DFT results

Within r²SCAN+U, Fe2GeO5 (#141) is found to have a maximum atomic magnetic moment μ_max of 4.02 μ_B, a volume magnetization μ_0M of 0.00 T and an energy change from FM to the most stable non-FM ordering of -59.9 meV per magnetic atom.
ordered BeTe0.75Se0.25 (#115) was studied in r2SCAN, where its volume equals 21.2 A^3/atom.
Within r2SCAN, Ca2IrAu (#123) is found to have a volumetric mass density of 9.11 g/cm³, a decomposition energy (negative if stable) of 142 meV atom⁻¹, an E_coh of 4.21 eV atom⁻¹ and an electronic density of states at the Fermi level N(E_F) of 0.25 per eV per atom.
MnTi3N4 (#123) was studied in r2SCAN, where its net spin moment equals 0.00 μ_B/atom.
magnesium indium telluride (#82) was studied in HSEsol, where its calculated minimum direct band gap equals 2.02 eV, its volumetric mass density equals 5.25 g/cm³ and its decomposition energy (negative if stable) equals -13 meV atom⁻¹. When MgIn2Te4 (β-Cu2HgI4 type, I-42m) is measured, the density is 5.39 g/cm³.
Within r²SCAN+rVV10, K2AgVCl6 (#12) is found to have a volume of 25.4 A^3/atom.
Cs3FeO3 (#12) was studied in r²SCAN+U, where its calculated E_gap equals 2.71 eV.
Within r²SCAN+U, CoWO4·H2O (#15) is found to have a maximum atomic magnetic moment μ_max of 2.59 μ_B, a volume magnetization μ_0M of 0.00 T and an energy change from FM to the most stable non-FM ordering of -6 meV per magnetic atom.